Computed values

tetragonal Be2CuBS4 in P-42m by DFT-r2SCAN => bulk elastic modulus 109 GPa
Sm2LuSi6N11 in P4bm by DFT-r2SCAN => bulk elastic modulus 152 GPa
monoclinic KTiO10N3 in P2_1 by r2SCAN+rVV10 => bulk elastic modulus 17 GPa
tetragonal AlW in P4/nmm by DFT-r2SCAN => bulk elastic modulus 200 GPa
cubic Ga4Ni3 in Ia-3d by DFT-r2SCAN => bulk elastic modulus 155 GPa
tetragonal Sr3SiO5 (strontium oxyorthosilicate) in P4/ncc by DFT-r2SCAN => bulk elastic modulus 64 GPa
cubic antiperovskite ZnNi3N by DFT-r2SCAN => bulk elastic modulus 216 GPa
orthorhombic GaCd2AgPo4 in Pmn2_1 by DFT-r2SCAN => bulk elastic modulus 37 GPa
trigonal Mg(OH)Br (hydroxymagnesium bromide) in P-3m1 by r2SCAN+rVV10 => bulk elastic modulus 34 GPa
orthorhombic WOCl2 (tungsten(IV) oxydichloride) in Immm by r2SCAN+U+rVV10 => bulk elastic modulus 49 GPa
trigonal Hf2SrN3 in P-3m1 by DFT-r2SCAN => bulk elastic modulus 196 GPa
rhombohedral Ta2Al3LaSr2Ba2O15 in R-3m by DFT-r2SCAN => bulk elastic modulus 186 GPa
triclinic Be3As2 (beryllium arsenide) in P-1 by DFT-r2SCAN => bulk elastic modulus 83 GPa
hexagonal ReB in P-6m2 by DFT-r2SCAN => bulk elastic modulus 365 GPa
YPt2B2C in I4/mmm by DFT-r2SCAN => bulk elastic modulus 216 GPa
ZrV2O7 in C2/c by DFT-r2SCAN => bulk elastic modulus 38 GPa; vs experiment: ZrV2O7 (β): bulk modulus 20.8 GPa
hexagonal Li11O6 in P6_3/mmc by DFT-r2SCAN => bulk elastic modulus 84 GPa
K5MnZrNbO5F6 in P-421m by r2SCAN+rVV10 => bulk elastic modulus 84 GPa
tetragonal GaMgBiS4 in P4/nnc by r2SCAN+rVV10 => bulk elastic modulus 37 GPa
rhombohedral ZnBiO3 in R3 by DFT-r2SCAN => bulk elastic modulus 131 GPa
VMn2Co3Ge3 in Amm2 by DFT-r2SCAN => bulk elastic modulus 147 GPa
tetragonal CdMg2Sb2 in P4_2/nmc by r2SCAN+rVV10 => bulk elastic modulus 42 GPa
orthorhombic Rh3La5 in Pnma by DFT-r2SCAN => bulk elastic modulus 29 GPa
orthorhombic AlCa2LiSi2 in Ibam by DFT-PBEsol => bulk elastic modulus 53 GPa
fluorite-type PtAl2 in Fm-3m by DFT-r2SCAN => bulk elastic modulus 143 GPa
hexagonal GaCdNi3Ge in P-6m2 by DFT-r2SCAN => bulk elastic modulus 138 GPa
chalcopyrite copper gallium selenide in I-42d by DFT-r2SCAN => bulk elastic modulus 70 GPa; vs experiment: bulk modulus 71 GPa (chalcopyrite)
trigonal Ti4Al3N7 in P3m1 by DFT-r2SCAN => bulk elastic modulus 242 GPa
V15F32 in P-1 by DFT-r2SCAN => bulk elastic modulus 108 GPa
monoclinic Ti3Al2MgO10 in Cm by DFT-r2SCAN => bulk elastic modulus 189 GPa
tetragonal Ga3Ni4Sc13 in P4_2/nmc by DFT-r2SCAN => bulk elastic modulus 76 GPa
rhombohedral ZnNa2K2As2 in R-3m by r2SCAN+rVV10 => bulk elastic modulus 19 GPa